HISS run on unsaturated Ga bond with As_2O back-bonds near the interface of Al₂O₃ on cation-terminated In₀.₅Ga₀.₅As(001), 0.5 Å into the In0.5Ga0.5As from interface 2, the lower cation-terminated (001) face of In0.5Ga0.5As against Al2O3, total charge +1, reaction: Ga-H + H in a bond of the channel → bare Ga + H2 (remark: one path at one site in one model; the bonds that change differ from those named; not checked against measurements) finished: initial state energy (EIS) with respect to the isolated neutral DB, gaseous H₂ and a hole at the In₀.₅Ga₀.₅As valence band edge = -1.35 eV, transition state energy (ETS) with respect to the isolated neutral DB, gaseous H₂ and a hole at the In₀.₅Ga₀.₅As valence band edge = -0.37 eV, energy of the reaction end point, taking the isolated charge-neutral dangling bond plus H₂(g) plus a hole at the In₀.₅Ga₀.₅As VBM as zero = -1.35 eV